Calculated properties

When Cu₃C (R-3c, No. 167) is calculated with DFT-r2SCAN, the near-Fermi-level density of states (DOS, window half-width ≈ 0.4 eV) is 0.480 states/eV per atom.